DFT results

| Compound | Space group | Method | Fermi-level DOS projected onto Ca 3d orbitals (per eV per Ca atom) | Fermi-level DOS projected onto Au 5d orbitals (per eV per Au atom) | Fermi-level DOS projected onto In 5s orbitals (per eV per In atom) | Fermi-level DOS projected onto In 5p orbitals (per eV per In atom) |
|---|---|---|---|---|---|---|
| Au6Ca2In3 | Cmmm | r²SCAN | 0.31 | 0.072 | 0.12 | 0.53 |